Computed values

formula & space group & case & method & remark & result & measured \\
\hline
YPO4 & - & (100) film, about 10 Å thick, with S for the outermost O & DFT-r2SCAN & - & electron affinity 2.5 eV & - \\
orthorhombic C$_3$NbTa$_2$ & Immm & - & DFT-PBE & - & density of states within about 0.2 eV of the Fermi level 0.314 states/eV per atom & - \\
tetragonal AgFe & P4/mmm & - & PW91 & - & resistivity times mean free path, ρλ (mean over directions) 7.565 10⁻¹⁶ Ω m²; resistivity times mean free path, ρλ (in the basal plane) 7.152 10⁻¹⁶ Ω m²; resistivity times mean free path, ρλ (along c) 8.552 10⁻¹⁶ Ω m² & - \\
orthorhombic tridymite (O$_2$Si) & C222$_1$ & (110) facet, 13.1 Å film & MACE-MPA-0 (machine-learned potential) & - & surface energy 1.7 J/m² & O2Si (amorphous, fused silica): mean surface energy = 0.3 J/m² (approximate, solid-vapour) \\
monoclinic GaPRu$_2$ & P2$_1$ & (100) facet, 4.8 Å film & DFT-PBE & - & mean distance to the nearest neighbour 2.363 Å; distance between the film's outermost nuclei 3.207 Å; shortest distance between two atoms 2.228 Å & - \\
GeSi5C2 & R3m & (11-20) surface, 6.5 Å film & DFT-PBEsol & - & ionization energy 4.6 eV & - \\
hexagonal ordered Hf$_{0.5}$Zr$_{0.5}$ & P$\bar{6}$m2 & (11$\bar{2}$0) facet, 6.3 Å film & DFT-PBE & doubtful: it includes the strain energy of another functional's geometry & surface energy 1.8 J/m² & - \\
trigonal S & P3$_2$21 & substitutional phosphorus (P$_{\mathrm{S}}$), 1 in 27 & DFT-PBE & - & net spin moment of the cell 1 μB; largest spin moment on one atom 0.306 μB & - \\